Simulation summary

wurtzite GaAs (No. 186)
functional: RPBE
B$_0$: 54 GPa
measured: GaAs (zincblende, F-43m): bulk modulus = 74.8 GPa